{"formula": "Ag interstitial near the amorphous Al2O3/amorphous InGa3Zn2O8 interface", "case": "on the amorphous InGa3Zn2O8 side of interface 2 at 1.5 Å, 4 O neighbours in the +3 state and 3 O + 1 Zn in the +1 state", "xc": "HISS", "remark": "one site in one model; a metastable level in HSE06; includes a wider rearrangement of the stack; the defect moves or rebonds away from this site; not converged with the cell's size", "+3/+1 CTL referenced to the VBM of amorphous InGa3Zn2O8 [eV]": 1.20}
{"formula": "interstitial O near the interface of amorphous HfO2 on amorphous InGa3Zn2O8", "case": "0.1 Å into the amorphous HfO2 from interface 2, bonded to 1 In + 2 O at charge +2, bonded to 2 Ga + 1 In + 1 Zn at charge -2", "xc": "HSE06", "remark": "one site in one model; a metastable level; the defect moves or rebonds away from this site; this method missed its lab check", "-1/-2 CTL referenced to the VBM of amorphous InGa3Zn2O8 [eV]": 1.59, "EC − Et (-1/-2, a-InGa3Zn2O8) [eV]": 1.27, "-1/-2 CTL referenced to the VBM of amorphous HfO2 [eV]": 1.46, "EC − Et (-1/-2, a-HfO2) [eV]": 4.10}